First-principles data

rock-salt InN (Fm-3m); r2SCAN+rVV10; elastic shear modulus 113 GPa; Young's modulus of elasticity 283 GPa
Mg3Ti4N4 (P-3m1); r2SCAN; elastic shear modulus 98 GPa; Young's modulus of elasticity 239 GPa